ScRh₂Sn₂ [P4/nmm], start: r²SCAN by G₀W₀@r2SCAN -> lifetime of electrons at 2 eV by G0W0 2.86 fs, inelastic mean free path of electrons at 2 eV by G0W0 0.4 nm, lifetime of holes at 2 eV by G0W0 5.5 fs, inelastic mean free path of holes at 2 eV by G0W0 0.9 nm, inelastic mean free path of electrons at 5 eV by G0W0 0.8 nm